DFT results

With PET-OMat-S (machine-learned potential), we obtain for CuIr3Y4 (space group P4/mmm, no. 123) an average volume per atom of 20.4 A^3/atom.

With PBEsol, we obtain for InMg5 (space group R32, no. 155) an average volume per atom of 22.4 A^3/atom.

Calculations on AuSrSbTe3(010) surface (space group P2_1/m, no. 11) (film thickness 8.8 Å) with HSE06 yield an IP of 4.95 eV.

With PBEsol, we obtain for B2 ZnRh(110) surface (film thickness 14.7 Å) a calculated band gap of 0.00 eV.

Calculations on the neutral lanthanum vacancy (next to 3 S and 3 Te) in La8GeTe4S3 (space group R-3m, no. 166) (pure-element reservoirs, 32-atom supercell) with r2SCAN+D3(BJ) yield a ΔE_f of 2.47 eV.

Calculations on CdLiCsTe2(100) surface (space group I-4m2, no. 119) (film thickness 9.2 Å) with HSE06 yield an avg. NN distance r_NN of 2.966 Å, a geometric slab thickness excluding atomic radii of 10.57 Å and a shortest interatomic contact of 2.602 Å.

With PBEsol, we obtain for Cd substituting for Au (6-fold site) in Au3Sb2 (space group P21/c) (1 in 18) a DOS within ~0.4 eV of E_F of 0.345 states/eV per atom.

With r2SCAN+SOC, we obtain for a substitutional zinc impurity at the silicon site in Ir2Si (space group Pnma, no. 62) (1 in every 8 substituted) a DOS within ~0.4 eV of E_F of 0.462 states/eV per atom.

Calculations on a substitutional tin impurity at the antimony site in Ga3PAsSb (space group P2_1, no. 4) (1 in every 8 substituted) with PET-OMat-S+D3(BJ) (machine-learned potential) yield a ΔE_sub of 0.55 eV.

Calculations on the neutral chlorine vacancy in ScRbGeCl6 (space group P312, no. 149) (27 atoms per supercell) with mTASK yield a net spin magnetic moment per cell of 1 μB and a largest local magnetic moment (spin contribution) of 0.356 μB.

Calculations on the (100) surface of SrAl2TiO6 (space group C2/c) (7.8 Å film) with PBEsol yield a surface energy of 0.54 J/m2.

Calculations on a substitutional barium impurity at the cesium site in ordered Cs0.5K0.5ClF (space group I4mm, no. 107) (1 in every 5 substituted) with HSE06 yield a ΔE_sub of -3.86 eV.

With SOGGA, we obtain for Ti4Mg2CN(11-20) surface (space group P-3m1, no. 164) (film thickness 7.6 Å) an E_vac − E_F of 3.35 eV.

Calculations on V4O2H7F (space group P1, no. 1) with r²SCAN yield a mean H–neighbor distance (2 nearest neighbors) of 1.829 Å.

With AM05, we obtain for a substitutional cadmium impurity at the aluminum site in Al2Co3Nb (space group P4/mmm, no. 123) (1 in every 8 substituted) (remark: doubtful: it includes the strain energy of another functional's geometry) a ΔE_sub of 2.68 eV.

With r²SCAN, we obtain for ordered Cs0.25K0.25Na2.5As (space group C2/m, no. 12) an alloy formation enthalpy from the Immm parent compounds CsNa5As2 and KNa5As2 of 2.772 meV/atom.

With HISS, we obtain for Ru3Te8 (space group R-3, no. 148) a calculated max. energy gap near E_F of 0.387 eV and a calculated energy gap between occupied and unoccupied states of 0.000 eV.

Calculations on SbAs3N4O4 (space group P1, no. 1) with mBJ yield a harmonic mean of the directional hole effective masses of 2.946 m₀.

With r²SCAN, we obtain for a neutral aluminum antisite on the nickel site in Al4Cu2Ni (space group I4/mmm, no. 139) (pure-element reservoirs, 28-atom supercell) a ΔE_f of 2.39 eV.

Calculations on a neutral manganese antisite on the germanium site in NiMn2Ge (space group P4/mmm, no. 123) (32 atoms per supercell) with r²SCAN yield a mean radial shift ⟨Δr⟩ of the defect's first neighbours (negative if inward) of 0.029 Å and a maximum displacement of a host atom from its unrelaxed position of 0.093 Å.

With HSE06, we obtain for a neutral nickel antisite on the zirconium site (next to 5 As, 1 Ni and 4 Pd) in NiPd3Zr3As4 (space group Pm, no. 6) (33 atoms per supercell) a DOS within ~0.4 eV of E_F of 0.284 states/eV per atom.

With HSE06, we obtain for neutral interstitial gallium in ordered In0.75Ga0.25P0.5As0.5 (space group Fmm2, no. 42) (32 atoms per supercell) a calculated max. energy gap near E_F of 0.204 eV and a calculated energy gap between occupied and unoccupied states of 0.000 eV.

With r²SCAN, we obtain for the neutral hydrogen vacancy (1-fold site) in PdCs3H5 (space group P4/mbm, no. 127) (36 atoms per supercell) a mean radial shift ⟨Δr⟩ of the defect's first neighbours (negative if inward) of 0.041 Å and a maximum displacement of a host atom from its unrelaxed position of 0.158 Å.

With optB88-vdW, we obtain for W substituting for Nb in NbPd2 (space group Immm) (20% W) a DOS within ~0.4 eV of E_F of 0.623 states/eV per atom.